Calculations on S1 Te1 W1 in R3m (biaxially strained by +1% in the (0001) plane, cell otherwise fixed) with optB88-vdW yield a lowest q = 0 optical phonon frequency ν_opt (minus sign if imaginary) of 146.9 cm-1. With PBEsol, we obtain for FeSi-type ruthenium monosilicide (1.5 GPa) a lowest q = 0 optical phonon frequency ν_opt (minus sign if imaginary) of 164.7 cm-1. With WC, we obtain for a nanosheet of lead dichloride (under an in-plane biaxial strain of +4.5%) a lowest q = 0 optical phonon frequency ν_opt (minus sign if imaginary) of 70.11 cm-1. Calculations on Ag1 Al2 Cu3 Ti2 in Pm with PET-OMat-S (machine-learned potential) yield a lowest q = 0 optical phonon frequency ν_opt (minus sign if imaginary) of 73.41 cm-1. Calculations on CaTiO3 in R-3 with PBEsol yield a lowest q = 0 optical phonon frequency ν_opt (minus sign if imaginary) of 187.5 cm-1, a direction-averaged optical dielectric constant of 4.756, an isotropically averaged refractive index n(λ → ∞) of 2.181 and a double refraction (n_e − n_o) of -0.244. In experiments on CaTiO3 (perovskite, Pnma), the electronic permittivity is 6.3, the refractive index is 2.34 (mean index) and the size of the birefringence is 0.017 (at 589 nm). With WC, we obtain for ordered Cd0.5Hg0.5S in R3m (+0.5% strain applied along the [11-20] axis) a lowest q = 0 optical phonon frequency ν_opt (minus sign if imaginary) of 31.83 cm-1. With PBEsol, we obtain for alpha-cristobalite-like CO2 in P41212 a lowest q = 0 optical phonon frequency ν_opt (minus sign if imaginary) of 159.3 cm-1, a direction-averaged optical dielectric constant of 3.309, an isotropically averaged refractive index n(λ → ∞) of 1.819 and a double refraction (n_e − n_o) of 0.005. When CO2 (solid, Pa-3) is measured, the refractive index is 1.41 (at 589 nm). With PBEsol, we obtain for YInGa2O6 in P-3m1 a lowest q = 0 optical phonon frequency ν_opt (minus sign if imaginary) of 90.72 cm-1, a direction-averaged optical dielectric constant of 4.434, an isotropically averaged refractive index n(λ → ∞) of 2.106 and a double refraction (n_e − n_o) of -0.005. With PBE, we obtain for Ca1 O6 Sn2 Sr1 in Fm-3m a lowest q = 0 optical phonon frequency ν_opt (minus sign if imaginary) of -211.8 cm-1. Calculations on PbHgS2 in P-4m2 with PBEsol yield a lowest q = 0 optical phonon frequency ν_opt (minus sign if imaginary) of 17.33 cm-1. With PET-MAD-S 1.6 (machine-learned potential), we obtain for antiperovskite Sr3SnO in Pm-3m (ε = -3% along [110], all other strain components zero) a lowest q = 0 optical phonon frequency ν_opt (minus sign if imaginary) of 87.99 cm-1. Calculations on trigonal Te in P3121 (+1.5% shear strain between [1-100] and [11-20]) with PET-MAD-S 1.6+D3(BJ) (machine-learned potential) yield a lowest q = 0 optical phonon frequency ν_opt (minus sign if imaginary) of 85.61 cm-1. Calculations on As1 Ca1 Cl1 Mg1 in Pmm2 with PBEsol yield a lowest q = 0 optical phonon frequency ν_opt (minus sign if imaginary) of 64.51 cm-1. With RPBE, we obtain for magnesium germanium nitride in P3m1 a lowest q = 0 optical phonon frequency ν_opt (minus sign if imaginary) of 157.2 cm-1. Calculations on ordered Hf0.5Zr1.5Cu in P2/m with PET-OMat-S (machine-learned potential) yield a lowest q = 0 optical phonon frequency ν_opt (minus sign if imaginary) of 63.47 cm-1. With PET-OMat-S (machine-learned potential), we obtain for B3 C3 Gd1 in R3m a lowest q = 0 optical phonon frequency ν_opt (minus sign if imaginary) of 140.0 cm-1.